| Compound | Case | Method | Remark | Result |
|---|---|---|---|---|
| Ru thermal ALD process RuCp2/HCOOH on Ru(10-15) | doses: 10 Pa for 2 s then 100 Pa for 10 s, with 5 s purges | a mean-field microkinetic model on r2SCAN+rVV10//rev-vdW-DF2 (worse than guessing on published processes) | this model missed its lab check; every site acts as a step edge in the model; the precursor already loosens a ligand as it lands; the model has no sink for the precursor's carbon, so any that stays limits growth; no growth of Ru, with solid C favoured; that may be false, as this functional puts deposition too far uphill | net GPC (Ru, 100 °C) 0.00 atoms/nm²; net GPC (Ru, 200 °C) 0.00 atoms/nm² |
| thermal ALD of RuSi on Ru/Si-terminated CsCl-type RuSi(110) from Ru(acac)2(CO)2, then SiH2I2 | doses: 10 Pa for 2 s then 100 Pa for 10 s, with 5 s purges, acac: acetylacetonate | a mean-field microkinetic model on optB88-vdW//rev-vdW-DF2 (worse than guessing on published processes) | this model missed its lab check; the model has no sink for the precursor's carbon, so any that stays limits growth; saturation is unsure, as dense layers rebuild the surface; no growth of RuSi, with solid SiO2 favoured; that may be false, as this functional puts deposition too far uphill | net GPC (Ru, 100 °C) 0.00 atoms/nm²; net GPC (Si, 100 °C) 0.00 atoms/nm²; net GPC (Ru, 200 °C) 0.00 atoms/nm²; net GPC (Si, 200 °C) 0.00 atoms/nm² |